We ran LDA on tetragonal NiK2Cl4 [P4/mmm, No. 123] and found that its average electron effective mass is 1.09 m_e.

When trigonal YLiTe2 [P3m1, No. 156] is calculated with GGA-PBEsol, the average electron effective mass is 0.57 m_e.

We ran r²SCAN on orthorhombic AlGaInP3 [Imm2, No. 44] (remark: doubtful) and found that its average electron effective mass is 0.37 m_e.

We ran GGA-PBEsol on tetragonal HfRb2Cl4Br2 [I4/m, No. 87] (remark: doubtful) and found that its average electron effective mass is 1.72 m_e.

We ran GLLB-SC on half-Heusler PdTiGe and found that its average electron effective mass is 0.90 m_e.

We ran BLYP on tetragonal Ca4AsTe2Cl [I4/mmm, No. 139] (remark: doubtful) and found that its average electron effective mass is 0.40 m_e.

We ran r²SCAN on Ti4Pt4GeSi3 [I-42m] (remark: doubtful) and found that its average electron effective mass is 0.56 m_e.

When tetragonal TaIn2KSe4 [I-42m, No. 121] is calculated with N12, the average electron effective mass is 1.11 m_e.

When CdI2Cl [C2] is calculated with LDA, the average electron effective mass is 0.52 m_e.

We ran GGA-PBEsol on Pb6S2Se3Te [C2/m] (remark: doubtful: the gap is so narrow that the bands may be inverted) and found that its average electron effective mass is 0.12 m_e.

We ran LDA (VWN) on NaCaBi [F-43m] and found that its average electron effective mass is 0.11 m_e.

When rhombohedral Al5In2P3As4 [R3m, No. 160] is calculated with LDA, the average electron effective mass is 0.36 m_e.

We ran LDA on rhombohedral ordered Sn0.2Si0.8C [R3m, No. 160] and found that its average electron effective mass is 0.29 m_e.

When tetragonal SnAg2MgSe4 [I-42m, No. 121] is calculated with rMS-RPBEl (remark: doubtful: the gap is so narrow that the bands may be inverted), the average electron effective mass is 0.07 m_e.

When orthorhombic B4PAsSb2 [Amm2, No. 38] is calculated with r²SCAN, the average electron effective mass is 0.32 m_e.

When K3OBr [Pm-3m] is calculated with GLLB-SC, the average electron effective mass is 0.48 m_e.